Compound	Space group	Functional	Mean atomic volume [Å³/atom]
Cu2SnZnO4	I4mm	rev-vdW-DF2	14.6